Calculated properties

Calculations on VCoSi (Pnma, No. 62) with DFT-LDA (remark: doubtful: it includes the strain energy of another functional's geometry) yield an enthalpy of formation of -0.62 eV atom⁻¹.
With DFT (PBEsol), we obtain for ordered Sn0.5Si0.5O2 (P21, No. 4) an enthalpy of formation of -2.14 eV atom⁻¹.
Calculations on ordered Ga0.2Al0.8P (R3m, No. 160) with PET-OMAD-S (machine-learned potential) yield an enthalpy of formation of -0.53 eV atom⁻¹.
With MACE-MPA-0 (machine-learned potential), we obtain for Cs2AgInBr2Cl4 (I4/mmm, No. 139) an enthalpy of formation of -1.44 eV atom⁻¹.
Calculations on SnO2 (P3121, No. 152) with DFT (r2SCAN) yield an enthalpy of formation of -1.45 eV atom⁻¹. As measured, SnO2 (P42/mnm) has a formation enthalpy of -579 kJ/mol, or -2 eV/atom (298 K).
With r2SCAN+rVV10, we obtain for Zr2TiNiSi4 (Pm) (remark: doubtful: it includes the strain energy of another functional's geometry) an enthalpy of formation of -0.66 eV atom⁻¹.
With DFT (r2SCAN), we obtain for In4As2PSb (I-4, No. 82) (remark: doubtful: it includes the strain energy of another functional's geometry) an enthalpy of formation of -0.34 eV atom⁻¹.
With DFT (PBEsol), we obtain for Fe3Ni2 (C2/m) (remark: doubtful: it includes the strain energy of another functional's geometry) an enthalpy of formation of 0.05 eV atom⁻¹.
With DFT (PBE), we obtain for In2GaAs2Sb (Imm2, No. 44) an enthalpy of formation of -0.23 eV atom⁻¹.
Calculations on CuBiSCl2 (Cmcm, No. 63) with DFT (PBE) yield an enthalpy of formation of -0.60 eV atom⁻¹.
Calculations on Sb2AsPF (C2/m, No. 12) with DFT (PBEsol) (remark: doubtful: it includes the strain energy of another functional's geometry) yield an enthalpy of formation of -0.43 eV atom⁻¹.
With PBE+D3(BJ), we obtain for ordered W0.5Mo0.5S2 (Cm, No. 8) an enthalpy of formation of -0.98 eV atom⁻¹.
Calculations on Cu6In3AlGa2O12 (P-31m) with BLYP yield an enthalpy of formation of -1.34 eV atom⁻¹.
Calculations on Mo2CoS4 (C2/m) with DFT (PBE) yield an enthalpy of formation of -0.63 eV atom⁻¹.
With DFT-LDA, we obtain for BaSrC4N4S4 (C2, No. 5) (remark: doubtful: it includes the strain energy of another functional's geometry) an enthalpy of formation of -0.54 eV atom⁻¹.
With DFT (PBEsol), we obtain for Zr4C3N (Pm-3m, No. 221) an enthalpy of formation of -1.23 eV atom⁻¹.
Calculations on CuS2 (Pnnm, No. 58) with SevenNet-0 (machine-learned potential) yield an enthalpy of formation of -0.10 eV atom⁻¹.
Calculations on Ge2SiN4 (Pm, No. 6) with DFT (PBEsol) (remark: doubtful) yield an enthalpy of formation of -0.47 eV atom⁻¹.
Calculations on NaLiNb2O6 (R3) with DFT (r2SCAN) yield an enthalpy of formation of -2.81 eV atom⁻¹.
Calculations on Zn2SnGeS6 (R3, No. 146) with PBE+D3(BJ) yield an enthalpy of formation of -0.46 eV atom⁻¹.
Calculations on CaZn2Sb2 (P-3m1, No. 164) with DFT (PBEsol) yield an enthalpy of formation of -0.43 eV atom⁻¹.
Calculations on InGaAl2N4 (P3m1, No. 156) with DFT (PBEsol) yield an enthalpy of formation of -0.84 eV atom⁻¹.
With DFT-LDA, we obtain for GeTiO4 (Cmmm) (remark: doubtful: it includes the strain energy of another functional's geometry) an enthalpy of formation of -2.68 eV atom⁻¹.
Calculations on HfTiTaN3 (P3m1) with DFT-LDA yield an enthalpy of formation of -1.84 eV atom⁻¹.